beta-Ga2O3, substitutional Ca on the Ga site next to a Ga monovacancy by r²SCAN (remark: Ca_Ga–v_Ga(-4) may not be converged; Ca_Ga–v_Ga can rearrange into a lower defect; v_Ga can rearrange into a lower defect) => binding energy (energy released on pairing) for Ca_Ga[1-] + V_Ga[3-] → (Ca_Ga-V_Ga)[4-] -0.59 eV